First-principles data

formula & system & theory & d$_{min}$(Li–Se), q = -1 [angstrom] & lithium displacement from the lattice site in the -1 charge state [angstrom] \\
\hline
rock-salt PbSe & lithium-for-lead substitution & r2SCAN+rVV10 & 2.93 & 0.04 \\